Mg6SiO8 in Fm-3m, Au_Mg defect, on 1 of 12 sublattice sites
functional: PBEsol+D3
remark: doubtful
theoretical widest gap near the Fermi level: 1.358 eV

Bi2SSe2, neutral V_Se defect (3-fold site) in a sheet, cell size N_atoms = 35
functional: GAM
theoretical widest gap near the Fermi level: 0.710 eV
theoretical gap between filled and empty levels: 0.710 eV

ordered W0.75Mo0.25O3 in Pmm2, Ta_W defect (site 2 of 2), on 1 of 6 sublattice sites
functional: DFT-PBEsol
theoretical widest gap near the Fermi level: 0.637 eV
theoretical gap between filled and empty levels: 0.000 eV

Cu2BiInSe4 in I-42m, Sb substituting for Bi, 1 in 4
functional: DD-r²SCANH
theoretical widest gap near the Fermi level: 1.176 eV
theoretical gap between filled and empty levels: 1.176 eV